{"compound": "Hf4AlPb", "space_group": "I422", "method": "HSE06", "density of states within about 0.4 eV of the Fermi energy [states/eV per atom]": 0.451}
{"compound": "Ti₂Pt₂NiCuAl₂", "space_group": "No. 115", "system": "[001] axis strained uniaxially by -1%", "method": "HSEsol", "volume per atom [Å³ per atom]": 13.7}
{"compound": "Cs₂LuAgBr₆", "space_group": "No. 225", "method": "r²SCAN", "volume per atom [Å³ per atom]": 34.9}
{"compound": "Mg2SeS", "space_group": "P-4m2", "system": "2 + 2 superlattice", "method": "r²SCAN", "calculated density [g/cm³]": 2.726, "mean nearest-neighbour distance [Å]": 2.498, "a [Å]": 4.104, "lattice parameter c [Å]": 11.55, "mean bond length at the Se site for 4-fold coordination [Å]": 2.556, "mean bond length at the S site for 4-fold coordination [Å]": 2.464}
{"compound": "RbScZnCl₆", "space_group": "No. 149", "method": "HSE06", "calculated energy gap [eV]": 5.29}
{"compound": "Cd₂Hg₃Te₅", "space_group": "No. 160", "method": "PBEsol", "volume per atom [Å³ per atom]": 34.4}
{"compound": "LiAgCu", "space_group": "No. 156", "system": "cell parameters taken from PdAgCu", "method": "r²SCAN", "density of states within about 0.2 eV of the Fermi energy [states/eV per atom]": 0.277, "mean carrier speed at the Fermi energy [10⁵ m/s]": 10.75, "direction-averaged Drude plasma frequency [eV]": 7.745, "ω_p (basal plane) [eV]": 8.571, "c-axis Drude plasma frequency [eV]": 5.749, "ρ_0λ averaged over transport directions [10⁻¹⁶ Ω m²]": 9.112}
{"compound": "Mg3PbSe4", "space_group": "I-42m", "method": "r2SCAN+D3(BJ)", "volume per atom [Å³ per atom]": 28.8}
{"compound": "Hf₃Sn", "space_group": "No. 221", "method": "r2SCAN-L", "volume per atom [Å³ per atom]": 21.6}
{"compound": "Ag3CuCl4", "space_group": "I-42m", "system": "+1.2% biaxial strain in the (100) plane", "method": "HSE06", "remark": "without LO-TO splitting", "top zone-centre optical mode [1/cm]": 213}
{"compound": "BaInSb", "space_group": "Cmc21", "method": "PBEsol", "a [Å]": 4.702, "b [Å]": 8.127, "lattice parameter c [Å]": 11.41, "calculated density [g/cm³]": 5.697, "mean nearest-neighbour distance [Å]": 3.133, "mean bond length at the In site for 3-fold coordination [Å]": 2.996}
{"compound": "Mg₃ZnSeTe₃", "space_group": "No. 8", "method": "r²SCAN", "E_f [eV atom⁻¹]": -1.00}
{"compound": "HfAgGa", "space_group": "No. 187", "method": "PET-OMat-S (machine-learned potential)", "G_VRH [GPa]": 53.01, "E_Hill [GPa]": 138.0, "elastic stiffness coefficient c11 [GPa]": 201.1, "elastic stiffness coefficient c12 [GPa]": 82.83, "elastic stiffness coefficient c13 [GPa]": 78.28, "elastic stiffness coefficient c33 [GPa]": 166.0}
{"compound": "VGaCo₂", "space_group": "No. 123", "method": "LAK", "density of states within about 0.2 eV of the Fermi energy [states/eV per atom]": 0.544, "mean carrier speed at the Fermi energy [10⁵ m/s]": 2.388, "spin polarization P close to the Fermi level [%]": 90.13, "largest on-site spin moment [Bohr magnetons]": 1.187}
{"compound": "elpasolite K₂LiAlH₆", "system": "(001) plane strained biaxially by -0.8%", "method": "PBEsol", "E(ε) − E(0) [meV atom⁻¹]": 0.290, "average in-plane stress (tensile positive) [GPa]": -0.515}
{"compound": "Ti2Ag2Cu2InAl", "space_group": "P-4m2", "method": "PBEsol", "remark": "without LO-TO splitting", "top zone-centre optical mode [1/cm]": 280}